First-principles data

crystal	space group	theory	result
monoclinic CeTlK2Cl6	No. 14	r2SCAN+U shifted to the HSE06 gap	principal index of refraction at λ = 589 nm with vibration direction 14° from c 1.62; real part of the refractive index at 589 nm with the electric field 19° off the a axis 1.63; index of refraction for b-polarized light (589 nm) 1.63
MgScGaS4	Imma	r2SCAN shifted to the HSE06 gap	RI at 589 nm (along a) 2.57; index of refraction for b-polarized light (589 nm) 2.65; index of refraction along c at a wavelength of 589 nm 2.60